Cd3ZnSSe3(010) (Cm) (slab thickness = 10.4 Å) was studied in WC, where its calculated minimum direct energy gap equals 1.721 eV.